{"compound": "Sn2BiSbSe5", "space_group": "Cm, monoclinic", "system": "(010) facet, t_film = 8.8 Å", "method": "r²SCAN", "electron affinity [eV]": 4.28}
{"compound": "Zn2GeTe4", "space_group": "I-42m, tetragonal", "system": "(101) facet, t_film = 10.6 Å", "method": "WC", "electron affinity [eV]": 4.02}
{"compound": "TlF", "system": "(010) film, about 9 Å thick", "method": "r²SCAN", "electron affinity [eV]": 2.48}
{"compound": "cadmium(II) oxide", "system": "(101)-oriented film, ca. 10 Å thick, outermost cadmium exchanged for mercury", "method": "HLE17", "electron affinity [eV]": 5.42}
{"compound": "Ca6SeTe5", "space_group": "C2/m, monoclinic", "system": "(010) facet, t_film = 13.2 Å", "method": "r²SCAN", "electron affinity [eV]": 2.82}
{"compound": "BaSeS", "space_group": "Cmcm", "system": "sheet, 2 layers", "method": "HLE17", "electron affinity [eV]": 4.13}
{"compound": "Cs2GeI4", "space_group": "I4/mmm, tetragonal", "system": "(100) facet, t_film = 14.5 Å", "method": "HSE", "electron affinity [eV]": 3.53}
{"compound": "Rb2MgHF3", "space_group": "Immm", "system": "(100) surface, 6.1 Å film", "method": "DFT-LDA", "electron affinity [eV]": 1.20}
{"compound": "ZrRhAs", "space_group": "F-43m, cubic", "system": "(110) facet, t_film = 10.7 Å", "method": "HLE17", "electron affinity [eV]": 4.27}
{"compound": "lithia", "space_group": "Pnma, orthorhombic", "system": "(001) facet, t_film = 5.8 Å", "method": "HSE12s", "electron affinity [eV]": 0.92}
{"compound": "ordered Hf0.25Zr0.5Ti0.25O2", "space_group": "Imm2, orthorhombic", "system": "(010) facet, t_film = 10.1 Å", "method": "r²SCAN", "remark": "doubtful: a label or description may not fit the structure that was computed", "electron affinity [eV]": 4.84}
{"compound": "ordered Hg0.25Zn0.75S", "space_group": "P3m1, trigonal", "system": "(11-20) facet, t_film = 9.6 Å", "method": "DFT-LDA", "electron affinity [eV]": 4.37}
{"compound": "ordered MgS0.5Se0.5", "space_group": "Pmmn, orthorhombic", "system": "(010) facet, t_film = 10.6 Å", "method": "GGA-PBEsol", "electron affinity [eV]": 3.05}
{"compound": "MgBeZn2O4", "space_group": "I-42m", "system": "(100) surface, 4.4 Å film", "method": "GGA-PBEsol", "electron affinity [eV]": 5.11}
{"compound": "BaAgBiS3", "space_group": "P21/m, monoclinic", "system": "(001) facet, t_film = 8.8 Å", "method": "r2SCAN+D3(BJ)-ATM", "electron affinity [eV]": 3.41}
{"compound": "CsPb2F5", "space_group": "I4/mmm, tetragonal", "system": "(100) facet, t_film = 9.4 Å", "method": "r²SCAN", "remark": "doubtful: the cells may differ in a second way, such as a distortion that only some of them made, so their differences needn't come from the stated change", "electron affinity [eV]": 1.00}
{"compound": "K2NaNbO4", "space_group": "I-4, tetragonal", "system": "(100) facet, t_film = 8.6 Å", "method": "r²SCAN", "electron affinity [eV]": 0.96}
{"compound": "orthorhombic ZnGeN2", "space_group": "Pna21", "system": "(010) surface, 9.6 Å film", "method": "vdW-DF-cx", "electron affinity [eV]": 4.19}
{"compound": "CaRhBi", "space_group": "Pnma", "system": "(100) surface, 3.6 Å film", "method": "HSEsol", "remark": "doubtful: this k-mesh is coarse for a metal", "electron affinity [eV]": 3.29}
{"compound": "Ca2CdI6", "space_group": "P-31m, trigonal", "system": "2D sheet, 2 ML", "method": "rVV10", "electron affinity [eV]": 4.19}
{"compound": "strontium tungstate", "space_group": "P2/c, monoclinic", "system": "(010) facet, t_film = 17.3 Å", "method": "DFT-LDA", "electron affinity [eV]": 3.86}
{"compound": "zirconium(IV) sulfide", "space_group": "R-3m, rhombohedral", "system": "2D sheet, 5 ML", "method": "HISS", "electron affinity [eV]": 5.25}
{"compound": "scandium(III) telluride", "space_group": "C2/m, monoclinic", "system": "(010) facet, t_film = 18.2 Å", "method": "GGA-PBEsol", "electron affinity [eV]": 4.64}
{"compound": "Cs2RhF4Cl2", "space_group": "I4/mmm", "system": "(100) surface, 13.8 Å film", "method": "HSE", "electron affinity [eV]": 5.50}
{"compound": "strontium hexafluorogermanate", "space_group": "Fm-3m, cubic", "system": "(001) facet, t_film = 12.6 Å", "method": "WC", "electron affinity [eV]": 2.82}
{"compound": "ordered Bi2S2.5Se0.5", "space_group": "C2/m, monoclinic", "system": "(010) facet, t_film = 8.1 Å", "method": "GGA-PBEsol", "electron affinity [eV]": 4.65}
{"compound": "Ag2GeS2Te", "space_group": "Imm2, orthorhombic", "system": "(010) facet, t_film = 5.9 Å", "method": "GGA-PBEsol", "electron affinity [eV]": 4.64}
{"compound": "SrTcO3", "system": "(110) film, about 10 Å thick (on the ordered crystal's own axes), with S for the outermost O", "method": "DFT-LDA", "electron affinity [eV]": 4.29}
{"compound": "KScO2", "space_group": "P63/mmc, hexagonal", "system": "(11-20) facet, t_film = 6.4 Å", "method": "SG4", "electron affinity [eV]": 0.83}
{"compound": "ordered GaSe0.75S0.25", "space_group": "Cm, monoclinic", "system": "2D sheet, 1-layer", "method": "HSE06@PBE", "remark": "doubtful", "electron affinity [eV]": 3.46}
{"compound": "KGaH2", "space_group": "Cmcm, orthorhombic", "system": "(001) facet, t_film = 9.0 Å", "method": "HISS", "electron affinity [eV]": 2.25}
{"compound": "ordered In0.25Ga0.75P0.25As0.75", "space_group": "R3m, rhombohedral", "system": "(11-20) facet, t_film = 6.1 Å", "method": "r²SCAN", "electron affinity [eV]": 4.70}